DFT results

Compound & System & Theory & Remark & Δφ$_{bn}$ (positive if EWF rises) [eV] \\
\hline
N on O's site in a stack of monoclinic HfO$_2$(010) between TiN(001) electrodes with 7.5 more O per nm² & N = 9.4×10¹³ cm⁻², 1.5 Å from the electrode's outermost plane at interface 1, site with 1 Hf and 1 Ti bonds & GGA-PBEsol & one site in one model; includes a wider rearrangement of the stack; only its sign was checked against measurements & 0.05 \\